Computed values

When C(i) in monoclinic HfO2 (P21/c) (N↑ − N↓ equivalent to 1 μB at q = +3 and 0 μB at q = +2, higher-lying local minimum at q = +2) is calculated with r²SCAN (remark: one charge is never the lowest (negative U); the host also self-traps holes; such energies were too low in their lab check), the vertical photoionization energy (hole release from charge +3) is 3.39 eV.
We ran HSE on S(O) in monoclinic ZrO2 (P21/c) (O site in a shell of 3 Zr, mean radius 2.09 Å, charge states +4 and +3 with net moments of 0 μB and 1 μB respectively) (remark: it has rearranged away from the named sites; one charge is never the lowest (negative U); the host also self-traps holes; such energies were too low in their lab check) and found that its vertical photoionization energy (hole release from charge +4) is 4.02 eV.